Simulation summary

formula & space group & system & theory & remark & result \\
\hline
hexagonal SiC & P6$_{3}$mc & Ta on Si's site at the C core of the basal 90° Shockley partial, 4H polytype, Burgers vector 1/3⟨1-100⟩, line along ⟨11-20⟩, glide plane (0001), core structure: glide set, with the double-period reconstruction, one defect per 12.3 Å of line & r²SCAN & an electronic state is unsure & distance from Ta to its nearest atom (in the bulk, charge +1) 2.02 Å; Löwdin charge of Ta (in the bulk, charge +1) 1.27 e \\
cubic Si & Fd$\bar{3}$m & Ta on Si's site at the perfect 60° dislocation, Burgers vector 1/2⟨110⟩, line along ⟨110⟩, glide plane (111), core structure: glide set, with a 5/7 ring and its core atoms paired along the line, one defect per 15.4 Å of line & r²SCAN & - & distance from Ta to its nearest atom (in the bulk, charge 0) 2.50 Å; Löwdin charge of Ta (in the bulk, charge 0) 0.65 e; Hirshfeld moment of Ta (in the bulk, charge 0) 0.65 μB; relaxation volume (in the bulk, charge 0) 9.9 Å³ \\